DFT results

| Crystal | Symmetry | Theory | Remark | Cell volume per atom [Å³ per atom] |
|---|---|---|---|---|
| NiCu2Al3 | P4/mmm, #123 | EAM (force field) | doubtful: it relaxed to a cell whose proportions differ from the given one's by over 8% | 14.5 |
| W2TiVS8 | Cmm2, #35 | PET-OMAD-S (machine-learned potential) | - | 17.9 |